DFT results

Mo2 Nb1 Ti1 (Fm-3m, #225) was studied in r2SCAN, where its average partial charge on titanium by Bader partitioning equals 1.15 e, its average partial charge on niobium by Bader partitioning equals 0.42 e and its average partial charge on molybdenum by Bader partitioning equals -0.79 e.
Ca2 Lu1 O6 Ta1 (P2_1/c, #14) was studied in r2SCAN, where its average partial charge on calcium by Bader partitioning equals 1.60 e, its average partial charge on lutetium by Bader partitioning equals 2.19 e, its average partial charge on tantalum by Bader partitioning equals 3.01 e and its average partial charge on oxygen by Bader partitioning equals -1.40 e.
Within r²SCAN+rVV10, Cl3 N3 Ti1 (P-1, #2) is found to have an average partial charge on titanium by Bader partitioning of 2.11 e, an average partial charge on nitrogen by Bader partitioning of -0.18 e and an average partial charge on chlorine by Bader partitioning of -0.53 e.
Within r2SCAN, Fe8 Sc3 W1 (R3m, #160) is found to have an average partial charge on scandium by Bader partitioning of 1.46 e, an average partial charge on tungsten by Bader partitioning of -0.16 e and an average partial charge on iron by Bader partitioning of -0.53 e.
Ca4MgZn3 (R-3m) was studied in r2SCAN, where its average partial charge on calcium by Bader partitioning equals 1.26 e, its average partial charge on magnesium by Bader partitioning equals -0.44 e and its average partial charge on zinc by Bader partitioning equals -1.54 e.
Within r²SCAN+rVV10, Au3 Te4 Ti1 (P-43m, #215) is found to have an average partial charge on gold by Bader partitioning of -0.42 e, an average partial charge on titanium by Bader partitioning of 1.51 e and an average partial charge on tellurium by Bader partitioning of -0.06 e.
Within r2SCAN, Ir5 Mn3 (Cmmm, #65) is found to have an average partial charge on manganese by Bader partitioning of 0.90 e and an average partial charge on iridium by Bader partitioning of -0.54 e.
YIr2Al5 (Immm) was studied in r2SCAN, where its average partial charge on yttrium by Bader partitioning equals 1.78 e, its average partial charge on iridium by Bader partitioning equals -4.68 e and its average partial charge on aluminum by Bader partitioning equals 1.52 e.
YIrBi (P-62m) was studied in r2SCAN, where its average partial charge on yttrium by Bader partitioning equals 1.73 e, its average partial charge on iridium by Bader partitioning equals -1.60 e and its average partial charge on bismuth by Bader partitioning equals -0.13 e.
Within r2SCAN, BaPt4Al6 (P-6m2) is found to have an average partial charge on barium by Bader partitioning of 1.22 e, an average partial charge on platinum by Bader partitioning of -3.07 e and an average partial charge on aluminum by Bader partitioning of 1.84 e.
Ga1 La2 Ru2 (Cmce, #64) was studied in r2SCAN, where its average partial charge on lanthanum by Bader partitioning equals 1.20 e, its average partial charge on ruthenium by Bader partitioning equals -1.13 e and its average partial charge on gallium by Bader partitioning equals -0.14 e.
Within r2SCAN, Mn2NiPd5 (I4/mmm) is found to have an average partial charge on manganese by Bader partitioning of 0.93 e, an average partial charge on nickel by Bader partitioning of 0.09 e and an average partial charge on palladium by Bader partitioning of -0.39 e.
C12H13N3O3 (P-1, #2) was studied in r²SCAN+rVV10, where its average partial charge on carbon by Bader partitioning equals 0.33 e, its average partial charge on hydrogen by Bader partitioning equals 0.30 e, its average partial charge on oxygen by Bader partitioning equals -1.27 e and its average partial charge on nitrogen by Bader partitioning equals -1.33 e.
Within r2SCAN, Ca1 In1 Y1 Zn1 (F-43m, #216) is found to have an average partial charge on calcium by Bader partitioning of 1.31 e, an average partial charge on yttrium by Bader partitioning of 1.46 e, an average partial charge on zinc by Bader partitioning of -1.07 e and an average partial charge on indium by Bader partitioning of -1.70 e.
Within r²SCAN+rVV10, C18H24K2O8S2 (P-1) is found to have an average partial charge on potassium by Bader partitioning of 0.89 e, an average partial charge on hydrogen by Bader partitioning of 0.13 e, an average partial charge on carbon by Bader partitioning of -0.04 e, an average partial charge on oxygen by Bader partitioning of -1.37 e and an average partial charge on sulfur by Bader partitioning of 3.41 e.
Cr3 Rh1 (Pm-3n, #223) was studied in r2SCAN, where its average partial charge on chromium by Bader partitioning equals 0.50 e and its average partial charge on rhodium by Bader partitioning equals -1.49 e.